First-principles data

YTaRu2 (space group P4/mmm) was studied in r²SCAN, where its volume-normalized absorption cross section of a small nanosphere in water (400–700 nm) equals 10 μm²/μm³ and its volume-normalized absorption cross section of a small nanosphere in water (700–1350 nm) equals 4.6 μm²/μm³.
Within r²SCAN, La2Pd6Ge (space group R-3m) is found to have a volume-normalized absorption cross section of a small nanosphere in water (400–700 nm) of 15 μm²/μm³ and a volume-normalized absorption cross section of a small nanosphere in water (700–1350 nm) of 7.0 μm²/μm³.
Within r²SCAN, Mg2Ni3Al (space group P63/mmc) is found to have a volume-normalized absorption cross section of a small nanosphere in water (400–700 nm) of 21 μm²/μm³ and a volume-normalized absorption cross section of a small nanosphere in water (700–1350 nm) of 4.6 μm²/μm³.
VMnCo2 (space group Fm-3m) was studied in r²SCAN, where its volume-normalized absorption cross section of a small nanosphere in water (400–700 nm) equals 7.4 μm²/μm³ and its volume-normalized absorption cross section of a small nanosphere in water (700–1350 nm) equals 2.7 μm²/μm³.
Within r²SCAN, ZrCr2CP (space group Cmcm) is found to have a volume-normalized absorption cross section of a small nanosphere in water (400–700 nm) of 15 μm²/μm³ and a volume-normalized absorption cross section of a small nanosphere in water (700–1350 nm) of 4.4 μm²/μm³.
AuGe4Te5 (space group I4/mmm) was studied in r²SCAN+rVV10, where its volume-normalized absorption cross section of a small nanosphere in water (400–700 nm) equals 6.8 μm²/μm³ and its volume-normalized absorption cross section of a small nanosphere in water (700–1350 nm) equals 1.4 μm²/μm³.
Y2AuAl8 (space group P4/mmm) was studied in r²SCAN, where its volume-normalized absorption cross section of a small nanosphere in water (400–700 nm) equals 10 μm²/μm³ and its volume-normalized absorption cross section of a small nanosphere in water (700–1350 nm) equals 5.3 μm²/μm³.
CrCo2Rh (space group I-4m2) was studied in r²SCAN, where its volume-normalized absorption cross section of a small nanosphere in water (400–700 nm) equals 9.5 μm²/μm³ and its volume-normalized absorption cross section of a small nanosphere in water (700–1350 nm) equals 3.4 μm²/μm³.
Ca5Pd (space group Pmma) was studied in r²SCAN, where its volume-normalized absorption cross section of a small nanosphere in water (400–700 nm) equals 64 μm²/μm³ and its volume-normalized absorption cross section of a small nanosphere in water (700–1350 nm) equals 6.1 μm²/μm³.
CaLa2Sn (space group P4/mmm) was studied in r²SCAN, where its volume-normalized absorption cross section of a small nanosphere in water (400–700 nm) equals 20 μm²/μm³ and its volume-normalized absorption cross section of a small nanosphere in water (700–1350 nm) equals 6.2 μm²/μm³.
Hf3TaRh2 (space group P4/mmm) was studied in r²SCAN, where its volume-normalized absorption cross section of a small nanosphere in water (400–700 nm) equals 19 μm²/μm³ and its volume-normalized absorption cross section of a small nanosphere in water (700–1350 nm) equals 3.6 μm²/μm³.
Cr3Ni (space group Pm-3n) was studied in r²SCAN, where its volume-normalized absorption cross section of a small nanosphere in water (400–700 nm) equals 8.8 μm²/μm³ and its volume-normalized absorption cross section of a small nanosphere in water (700–1350 nm) equals 3.9 μm²/μm³.
CaRhAl4Si2 (space group P4/mmm) was studied in r²SCAN, where its volume-normalized absorption cross section of a small nanosphere in water (400–700 nm) equals 11 μm²/μm³ and its volume-normalized absorption cross section of a small nanosphere in water (700–1350 nm) equals 4.8 μm²/μm³.
Y3MgAu4 (space group R-3m) was studied in r²SCAN, where its volume-normalized absorption cross section of a small nanosphere in water (400–700 nm) equals 31 μm²/μm³ and its volume-normalized absorption cross section of a small nanosphere in water (700–1350 nm) equals 4.7 μm²/μm³.
LiPd2In (space group I4/mmm) was studied in r²SCAN, where its volume-normalized absorption cross section of a small nanosphere in water (400–700 nm) equals 27 μm²/μm³ and its volume-normalized absorption cross section of a small nanosphere in water (700–1350 nm) equals 4.0 μm²/μm³.
Within r²SCAN, SrPdGe3 (space group I4mm) is found to have a volume-normalized absorption cross section of a small nanosphere in water (400–700 nm) of 14 μm²/μm³ and a volume-normalized absorption cross section of a small nanosphere in water (700–1350 nm) of 6.0 μm²/μm³.